DFT results

[r2SCAN+D4] Be2F8NaRb3 [P-3m1], neutral fluorine monovacancy (5-fold site), 28-atom cell, from the pure elements: formation energy E_f = 7.2 eV
[DFT-PBEsol] Ta2Pd4Au3 [C2/m], (001) surface, 16.3 Å film: DOS near EF (about ±0.2 eV) = 0.476 states/eV per atom
[DFT-PBEsol] Mo3W4 [R3m]: DOS near EF (about ±0.2 eV) = 0.511 states/eV per atom, Hill-averaged shear modulus GH = 146.3 GPa, VRH-averaged elastic modulus E = 378.6 GPa, elastic stiffness constant C11 = 493.4 GPa, elastic stiffness constant C12 = 202.9 GPa, elastic stiffness constant C13 = 218.2 GPa
[GAM] Ag5Br2F3 [C2/m], neutral silver self-interstitial, 30-atom cell, from the pure elements (remark: doubtful: it includes the strain energy of another functional's geometry): formation energy E_f = 2.1 eV
[OFR2] RhGaO4 [I41md], (110) surface, 11.2 Å film: vacuum work function = 7.0 eV
[DFT-PBEsol] AsBaFMg, (100) thin film, about 11 Å thick (on the ordered crystal's own axes), with P for the outermost As: calculated Eg (direct) = 1.454 eV
[LDA+SOC] AsBaGe, (11-20) thin film, about 9 Å thick, with P for the outermost As: vacuum work function = 3.3 eV
[r2SCAN+rVV10] AgAlS2 (silver aluminum disulfide) [P3m1], silver-site tin, 1 in 9: calculated largest gap near EF = 1.256 eV, calculated energy gap between occupied and unoccupied states = 0.000 eV [measured: undoped AgAlS2 (chalcopyrite, I-42d): band gap = 3.13 eV]
[HISS] AsSi2Sr5 [Fmmm]: DOS near EF (about ±0.4 eV) = 0.246 states/eV per atom
[PBEsol+DMFT] In3Mg2MnS8 [R-3m]: long-time d-shell moment in the paramagnet (maximum over sites) = 3.983 Bohr magnetons, max. d-shell μ_inst = 4.106 Bohr magnetons
[hybrid DFT (HSE06)] Ba3O7Sc2 [I4/mmm], neutral interstitial lithium atom, 60-atom cell (remark: doubtful: a missing or small moment may come from starting with too little spin, or none): DOS near EF (about ±0.4 eV) = 0.724 states/eV per atom
[optB86b-vdW] B3O15P3PbSr2 [C2] (remark: doubtful: it includes the strain energy of another functional's geometry): mixing energy relative to PbBPO5 and SrBPO5 in the P3221 structure = -0.105 meV/atom
[TPSS] Mn2Ga [I4/mmm]: calculated bandgap energy = 0.0 eV [measured: Mn2Ga (tetragonal DO22, I4/mmm): band gap = 0 eV (a metal, no gap)]
[r2SCAN+D3(BJ)-ATM] BaIn6Zn [P4/mmm], neutral indium monovacancy (next to 3 In and 2 Zn), 32-atom cell, from the pure elements: formation energy E_f = 0.7 eV
[PET-OMat-S (machine-learned potential)] Co2Ni3Pt [Amm2] (remark: without LO-TO splitting): highest Γ-point phonon frequency = 268 cm-1
[v2-sregTM] Ti2W(110) surface [I4/mmm], 6.8 Å film: DOS near EF (about ±0.2 eV) = 1.713 states/eV per atom